Calculated properties

| formula | symmetry | system | functional | remark | result |
|---|---|---|---|---|---|
| tetragonal Y₅Ni₂Ge | I4/mcm, No. 140 | - | DFT (r2SCAN) | - | number of electrons per f.u. not assigned to any atom 0.14 |
| monoclinic Ti₂CoRhAs₂ | Pm, No. 6 | - | r2SCAN shifted to the HSE06 gap | - | calculated onset energy in excess of the band gap E_g 0.67 eV; lowest photon energy with direct absorption coefficient α_dir ≥ 10 μm⁻¹ 2.32 eV; 589 nm absorption coefficient due to k-conserving transitions 3.4 per μm; η_max of an ideal 0.5 μm thick solar cell (direct transitions only) 15.3 % |
| hexagonal RhTe | P6₃/mmc, No. 194 | - | DFT (r2SCAN) | - | imaginary part of the interband dielectric function at 0.5 eV 52; imaginary part of the interband dielectric function at 0.75 eV 31; imaginary part of the interband dielectric function at 1 eV 32; imaginary part of the interband dielectric function at 1.25 eV 27; imaginary part of the interband dielectric function at 1.5 eV 17; imaginary part of the interband dielectric function at 2 eV 14 |
| rhombohedral Y₈Sb₃AsTe₄ | R3̄m, No. 166 | - | r2SCAN+rVV10 | - | volume 28.7 Å3/atom |
| tetragonal PrOsPO | P4/nmm, No. 129 | 189Os Mössbauer spectroscopy | DFT (r2SCAN) | - | δ(Os) relative to the ¹⁸⁹Ir source 0.53 mm/s |
| monoclinic GeN₂I₂ | C2/m, No. 12 | - | r2SCAN+rVV10 | - | m*_DOS,h 7.0 mₑ; effective valence band density of states (300 K) 4.6e+20 cm^-3; energy separation between the two highest valence bands 0.84 eV |
| tetragonal MgTiZn | P4/nmm, No. 129 | - | DFT (r2SCAN) | metallic, and in good metals electrons carry most of the heat | K/μ 1.52; speed of longitudinal sound waves 5.26 km s⁻¹; speed of sound (transverse waves) 3.12 km s⁻¹; Debye sound velocity v_D 3.45 km s⁻¹; Debye characteristic temperature 394 K; minimal lattice thermal conductivity (k_min) 0.94 W m-1 K-1 |
| tetragonal BaSm₂PdO₅ | P4/mbm, No. 127 | - | r2SCAN shifted to the HSE06 gap | 4f levels left out | lowest photon energy with direct absorption coefficient α_dir ≥ 1 μm⁻¹ 4.15 eV; calculated onset energy in excess of the band gap E_g 0.12 eV; lowest photon energy with direct absorption coefficient α_dir ≥ 10 μm⁻¹ 4.26 eV; 589 nm absorption coefficient due to k-conserving transitions 0.00 per μm; η_max of an ideal 0.5 μm thick solar cell (direct transitions only) 0.0 % |
| hexagonal Sr₇H₁₂Br₂ | P6̄, No. 174 | - | DFT (r2SCAN) | - | K/μ 1.39; speed of longitudinal sound waves 4.53 km s⁻¹; speed of sound (transverse waves) 2.75 km s⁻¹; Debye sound velocity v_D 3.03 km s⁻¹; Debye characteristic temperature 354 K; minimal lattice thermal conductivity (k_min) 0.85 W m-1 K-1 |
| CaNiSn2 | P21/m | - | DFT (r2SCAN) | - | wavelength of the dip in R(λ) 520 nm; reflectivity at the bottom of the spectral dip 42 % |
| monoclinic K₃TbBi₂Te₆ | C2/m, No. 12 | - | r2SCAN+rVV10 | 4f levels left out | calculated E_g 2.07 eV |
| monoclinic YMg₁₁Al | C2/m, No. 12 | - | DFT (r2SCAN) | - | unscreened Drude plasma frequency ħω_p 4.41 eV; minimum principal-axis bare plasma energy ħω_p,min 3.93 eV; energy of the lowest plasmon mode 11.31 eV; localised surface plasmon Q factor (−ε_1/ε_2) for 633 nm light 1.1; solar absorptance of an opaque sample 22 %; light transmittance τ_v of a 10 nm layer 17 % |
| rhombohedral CaMgAu₄Zn₂ | R3̄m, No. 166 | - | DFT (r2SCAN) | - | zinc electric field gradient (EFG) asymmetry parameter 0.00; magnitude of the Zn quadrupole coupling constant 12.5 MHz; highest nuclear quadrupole resonance frequency of zinc 3.76 MHz |
| Cs2KTlO3 | C2/m | - | r2SCAN+SOC | - | valence-band spin splitting 0.00 meV; valence-band linear Rashba/Dresselhaus spin-splitting coefficient 0.00 eV Å; conduction band spin-splitting energy 0.00 meV; spin-splitting parameter α of the conduction band 0.00 eV Å |
| triclinic C₃₀H₂₆F₈S₂ | P1̄, No. 2 | - | r2SCAN+rVV10 | - | volume 9.2 Å3/atom |
| cubic Mn₂PdS₄ | Fd3̄m, No. 227 | - | hybrid DFT (HSE06) | - | calculated band gap in one spin channel 1.38 eV |